DFT results

The reaction [C4H10O2Si]H* + MoO2Cl2 → [C4H10O2Si]MoO2Cl* + HCl at a full inhibitor layer of butyltrihydroxysilane (bound by Si(nBu)(OH)3 + H* → SiC4H11O2* + H2O; 2.8 per nm²), less one molecule per cell, on a-SiO2 (4.1 OH/nm²) (lateral cell area: 1.45 nm²) was studied in optB88-vdW//r2SCAN+rVV10 (remark: not checked against measurements; one patch of a glass that a learned potential made; the separated products may be too high; the slab has a lower form), where its reaction energy (from the separated reactants to the separated products) equals -0.34 eV.
the reaction SiCl2OH* → SiCl2* + OH* on Mo/Si-terminated tetragonal MoSi2(110) was studied in r2SCAN+rVV10//rev-vdW-DF2 (remark: not checked against measurements), where its reaction energy (each species adsorbed separately) equals 0.49 eV.
Within RPBE//rev-vdW-DF2, the reaction NiCp(NO)* → Ni(NO)* + (Cp)* on Si-terminated NiSi2(111) (remark: this method puts whole depositions too far uphill) is found to have a reaction energy (each species adsorbed separately) of -0.30 eV.
Within optB88-vdW//rev-vdW-DF2, the reaction AlH3* + CuCl* → AlH3Cl* + Cu* on Al-terminated θ-CuAl2(001) (remark: this method puts whole depositions too far uphill; the surface itself rearranges) is found to have a reaction energy (each species adsorbed separately) of -0.12 eV.
Within r2SCAN+rVV10//rev-vdW-DF2, the reaction Ti(CH3NCH2)(N(CH3)2)* → Ti(N(CH3)2)* + CH3NCH2* on Si/Ti-terminated C54-TiSi2(131) (axes a < b < c) (remark: this method puts whole depositions too far uphill) is found to have a reaction energy (each species adsorbed separately) of 0.96 eV.
Within rev-vdW-DF2, the reaction cyclo[CH(SiI3)CHCHCHCH]* → cyclo[CH(SiI2)CHCHCHCH]* + I* on Si-terminated MnP-type RhSi(011) (axes b < a < c) (remark: not checked against measurements) is found to have a reaction energy (each species adsorbed separately) of -2.20 eV.
the loss of one Cl atom from adsorbed AlCl2 to the Ir(111) surface, leaving AlCl* and Cl* was studied in r2SCAN+rVV10//rev-vdW-DF2 (remark: this method puts whole depositions too far uphill), where its reaction energy (each species adsorbed separately) equals -0.01 eV.
The reaction MoOF4 → MoOF3* + F* at a full inhibitor layer of acetic acid (bound by AcOH → C2H3O2* + ½ H2; 7.4 per nm²) on clean (110) facet of W (lateral cell area: 1.48 nm²) was studied in r2SCAN+rVV10 (remark: not checked against measurements; the inhibitors move aside, over an unknown barrier), where its reaction energy (from the separated reactants to the adsorbed products) equals -0.83 eV.
Within r2SCAN+rVV10, the reaction Ru(tmm)(CO)3 → Ru(tmm)(CO)2* + CO* (Ru(tmm)(CO)3 = tricarbonyl(trimethylenemethane)ruthenium) at a full inhibitor layer of benzenethiol (bound by PhSH → C6H5* + S* + ½ H2; 1.9 per nm²) on clean (0001) facet of Ru (lateral cell area: 1.57 nm²) (remark: not checked against measurements; the inhibitors move aside, over an unknown barrier) is found to have a reaction energy (from the separated reactants to the adsorbed products) of -1.25 eV.
the reaction Mo(CH3C(CH2)(CH3)N)* → Mo* + CH3C(CH2)(CH3)N* on Mo(110) was studied in RPBE//rev-vdW-DF2 (remark: this method puts whole depositions too far uphill), where its reaction energy (each species adsorbed separately) equals -0.29 eV.
Within r2SCAN+rVV10, the reaction O-H* + HfCl4 → O-HfCl3* + HCl at a full inhibitor layer of CF3COOH (bound by CF3COOH + OH* → C2O2F3* + H2O; 4.2 per nm²), less one molecule per cell, on amorphous HfO2 with 6.7 OH per nm² (1.19 nm² cell) (remark: not checked against measurements; one patch of a glass that a learned potential made) is found to have a reaction energy (from the separated reactants to the separated products) of 0.41 eV.
AlH2(N(CH3)3)* → AlH2* + N(CH3)3* on the Al-terminated Al3Ta(110) surface was studied in r2SCAN+rVV10//rev-vdW-DF2 (remark: this method puts whole depositions too far uphill), where its reaction energy (each species adsorbed separately) equals 0.22 eV.
The etch step *Nb + *F → NbF(g) (the Nb is an adatom, and takes F from the terrace) on Nb(110) + 0.8 F nm⁻² (terrace) (lateral cell area of 1.23 nm²) was studied in r2SCAN+rVV10 (remark: not checked against measurements; the open-shell product is less sure), where its reaction energy (to the separated products) equals 5.36 eV, its desorption energy of the gaseous product equals 4.89 eV and its desorption energy of the gaseous product (from its lowest adsorbed form found) equals 5.07 eV.
Within r2SCAN+rVV10, the reaction O-H* + MoO2Cl2 → O-MoO2Cl* + HCl at a full inhibitor layer of ethanol (bound by EtOH + OH* → C2H5O* + H2O; 4.5 per nm²), less one molecule per cell, on hydroxylated monoclinic ZrO2(-111), with 4.5 bridging OH per nm² (1.33 nm² cell) (remark: not checked against measurements; the separated products may be too high) is found to have a reaction energy (from the separated reactants to the separated products) of -1.26 eV.
Within optB88-vdW//rev-vdW-DF2, the reaction Ti(Cp)* + H* → Ti* + CpH* on N/Ti-terminated TiN(100) (remark: this method puts whole depositions too far uphill) is found to have a reaction energy (each species adsorbed separately) of 1.97 eV.
Within RPBE//r2SCAN+rVV10, the etch step (*Si)2(*SiCl)SiCl → the surface without it + SiCl2(g) (SiCl2 leaving, with its neighbour's Cl; once the site has reacted with 1 Cl2) on clean Si(100)-p(2×2) with buckled dimers (lateral cell area of 1.18 nm²) (remark: not checked against measurements; for the first to leave a perfect terrace; it's only for a move to another site) is found to have a reaction energy (to the adsorbed products, before desorption) of 2.30 eV.
The reaction Si-O + NH3 → Si-NH2 + H-O of one molecule with one Si-O bond in amorphous MgSiO3 (mean over 3 typical bonds) was studied in PBE0-D3(BJ) on r2SCAN+rVV10 geometries (remark: the same calculation in r2SCAN+rVV10 missed its lab check on reaction energies; a learned potential made the glass; the search is unsure in glasses with a metal; at some sites the attacked bond doesn't fully break; includes a settling of the glass itself; at some sites it includes a settling of the glass itself), where its reaction energy (from the free gas and the empty glass, negative if favourable) equals 1.49 eV.
Within optB88-vdW//r2SCAN+rVV10, the reaction SiPh(OMe)3 → SiPh(OMe)2* + OMe* (SiPh(OMe)3 = trimethoxy(phenyl)silane) on a-Al2O3 (7.2 OH/nm²) (lateral cell area: 2.22 nm²) (remark: not checked against measurements; a product has no bond to the surface, and might desorb; one patch of a glass that a learned potential made; the slab has a lower form) is found to have a reaction energy (from the separated reactants to the adsorbed products) of -1.36 eV.
the reaction Cu(cyclo[CCHCHCHCH])(P(CH3)3)* → Cu(P(CH3)3)* + cyclo[CCHCHCHCH]* on Cu(111) was studied in optB88-vdW//rev-vdW-DF2 (remark: this method puts whole depositions too far uphill), where its reaction energy (each species adsorbed separately) equals 0.83 eV.
Within rev-vdW-DF2, CH2CNH_ads → CH2CN_ads + H_ads on aluminum-terminated RuAl(100) (remark: not checked against measurements) is found to have a reaction energy (each species adsorbed separately) of 0.09 eV.
MoO2Cl_ads → MoO2_ads + Cl_ads on silicon-terminated Mo3Si(110) was studied in RPBE//rev-vdW-DF2 (remark: this method puts whole depositions too far uphill), where its reaction energy (each species adsorbed separately) equals -0.13 eV.
TiI4(ads) + AlH2(ads) → AlH2I(ads) + TiI3(ads) on Al-terminated γ-TiAl(110) was studied in RPBE//rev-vdW-DF2 (remark: this method puts whole depositions too far uphill; may include the slab's own magnetism; an adsorbed state has a lower form, perhaps behind a barrier; a bond is so stretched that an adsorbate may be little more than its pieces), where its reaction energy (each species adsorbed separately) equals -1.39 eV.
the loss of one H atom from adsorbed CH3CHC to the Rh(111) surface, leaving CH2CHC* and H* was studied in rev-vdW-DF2 (remark: not checked against measurements), where its reaction energy (each species adsorbed separately) equals 0.07 eV.
the reaction SiBr* → Br* + Si* on Si-terminated TiSi(210) (axes b < c < a) was studied in r2SCAN+rVV10//rev-vdW-DF2 (remark: not checked against measurements), where its reaction energy (each species adsorbed separately) equals -0.33 eV.
The reaction Si-O + H2O → Si-OH + H-O of one molecule with one Si-O bond in SiO2 (amorphous, Si:OH = 6:1, model formula Si36O75H6) (breaking one 1.63 Å bond, chosen for its low saddle-point energy, between an attacked Si with 4 O ligands and a leaving O linking 2 Si at an angle of 138°) was studied in rev-vdW-DF2 on r2SCAN+rVV10 geometries (remark: the same calculation in r2SCAN+rVV10 missed its lab check on reaction energies; the glass is a bond-switching model), where its reaction energy (from the free gas and the empty glass, negative if favourable) equals -0.12 eV.
the dissociation of SiCl3OCH(CH2N(CH3)2)(CH3)* into dmap* and SiCl3* on the Ni-terminated δ-Ni2Si(100) surface (axes b < a < c) (dmap: 1-dimethylamino-2-propoxide) was studied in r2SCAN+rVV10//rev-vdW-DF2 (remark: not checked against measurements), where its reaction energy (each species adsorbed separately) equals -0.88 eV.